Simulation summary

When Ga-doped wurtzite Al0.67Sc0.33N with Ga on 8.33% of cation sites ((0001) epitaxial film, +3% biaxial strain, alloy modeled by one Al28Sc16Ga4N48 SQS) is calculated with r²SCAN (remark: not checked against measurements), the piezoelectrically stiffened longitudinal sound velocity along the c axis is 8.13 km s⁻¹.
When wurtzite AlN with Sc on 50% of the cation sites ((0001) film at 0% biaxial strain, one quasi-random Al24Sc24N48 cell) is calculated with r²SCAN+rVV10 (remark: not checked against measurements), the piezoelectrically stiffened longitudinal sound velocity along the c axis is 7.96 km s⁻¹.
We ran LDA on wurtzite Al0.75Sc0.25N doped with Si (12.5% of cation sites), charge-compensated by cation vacancies (4.17% of cation sites) (fully relaxed, single Al28Sc12Si6N48 SQS) and found that its piezoelectrically stiffened longitudinal sound velocity along the c axis is 9.09 km s⁻¹.
When B-doped wurtzite GaN with B on 4.17% of cation sites ((0001) epitaxial film, -2% biaxial strain, alloy modeled by one Ga46B2N48 SQS) is calculated with LDA (remark: not checked against measurements), the piezoelectrically stiffened longitudinal sound velocity along the c axis is 8.52 km s⁻¹.
We ran HSE06 on wurtzite GaN with 25% Zn and 25% Hf on the cation sublattice (fully relaxed, single Ga24Zn12Hf12N48 SQS) (remark: not checked against measurements) and found that its piezoelectrically stiffened longitudinal sound velocity along the c axis is 5.78 km s⁻¹.
We ran r²SCAN on La-doped wurtzite AlN with La on 16.7% of cation sites ((0001) epitaxial film, -3% biaxial strain, alloy modeled by one Al40La8N48 SQS) (remark: not checked against measurements) and found that its piezoelectrically stiffened longitudinal sound velocity along the c axis is 9.04 km s⁻¹.
When Cd-doped wurtzite ZnO with Cd on 4.17% of cation sites (fully relaxed, single Zn46Cd2O48 SQS) is calculated with PBEsol (remark: not checked against measurements), the piezoelectrically stiffened longitudinal sound velocity along the c axis is 6.25 km s⁻¹.
When Sc-doped wurtzite GaN with Sc on 33.3% of cation sites ((0001) epitaxial film, -3% biaxial strain, alloy modeled by one Ga32Sc16N48 SQS) is calculated with r²SCAN (remark: not checked against measurements), the piezoelectrically stiffened longitudinal sound velocity along the c axis is 7.74 km s⁻¹.
When wurtzite Al0.67Sc0.33N with 4.17% Zn and 4.17% Hf on the cation sublattice (fully relaxed, single Al28Sc16Hf2Zn2N48 SQS) is calculated with LDA, the piezoelectrically stiffened longitudinal sound velocity along the c axis is 7.73 km s⁻¹.
When wurtzite AlN with Ca on 16.7% of the cation sites and Ge on 16.7% of the cation sites (stress-free, one quasi-random Al32Ca8Ge8N48 cell) is calculated with HSE06, the piezoelectrically stiffened longitudinal sound velocity along the c axis is 9.13 km s⁻¹.
When wurtzite ZnO with 25% Li and 25% Ga on the cation sublattice (fully relaxed, single Zn24Li12Ga12O48 SQS) is calculated with HSE06 (remark: not checked against measurements), the piezoelectrically stiffened longitudinal sound velocity along the c axis is 6.19 km s⁻¹.
We ran r²SCAN on Sc-doped wurtzite AlN with Sc on 8.33% of cation sites ((0001) epitaxial film, -2% biaxial strain, alloy modeled by one Al44Sc4N48 SQS) (remark: not checked against measurements) and found that its piezoelectrically stiffened longitudinal sound velocity along the c axis is 10.95 km s⁻¹.